Q: What does HSE06, as a correction to r2SCAN+rVV10 give for the (100) surface of CsPrBr4 (P4/nbm) (against: GaAs) (remark: about 1.3 eV less on a face of like energy; 4f levels left out)?
A: The ionization energy (HSE06) is 7.93 eV and the depth of the HSE06 conduction band minimum below the vacuum level is 4.18 eV.